{"compound": "ordered Bi2S0.5TeSe1.5", "space_group": "No. 8", "method": "rev-vdW-DF2", "energy relative to the composition-weighted average of Bi4STe5 and Bi4SSe5 in their Cm forms [meV/atom]": 9.731}
{"compound": "ordered Bi2S0.5Te2Se0.5", "space_group": "No. 8", "method": "r²SCANh", "remark": "doubtful: it includes the strain energy of another functional's geometry", "energy relative to the composition-weighted average of Bi4STe5 and Bi4SSe5 in their Cm forms [meV/atom]": -5.323}